Simulation summary

* Sc₂GeO₅ (space group C2/c, monoclinic), uniaxial [010] strain of -1%: PET-OMat-S (machine-learned potential) energy difference ΔE with respect to the unstrained lattice 0.699 meV per atom, axial stress under uniaxial loading (tensile positive) -1.711 GPa
* Ba2MnB2O6 (space group C2/m), no spin: MS1 (remark: doubtful: the cell isn't fully relaxed) ΔE vs. FM start 2376 meV per Mn atom
* Ca2BiSbO6 (space group R-3): PBEsol+D3 mean atomic volume 14 Å3/atom
* Sr2PtCoSi2 (space group P-4m2), +1.6% biaxial strain in the (001) plane: MACE-MPA-0 (machine-learned potential) (remark: doubtful: it relaxed to a cell whose proportions differ from the given one's by over 8%) mean atomic volume 23 Å3/atom